Computed values

Formula, Space group, Case, Functional, Result
SrLaRu2O6, Pmn21, neutral O vacancy, r2SCAN, change in net spin moment caused by a single vacancy 0.00 μ_B
Sr4AcAsSe4, I4/mmm, -, r²SCAN+rVV10, ΔEf -2.25 eV per atom
Ir5Al8, Pm-3m, "(110) slab, slab: large", r2SCAN, ΔE_ads(H2O) at the r²SCAN level -0.76 eV
PdGa5Al3O14, R3, -, r2SCAN, ΔEf -2.20 eV per atom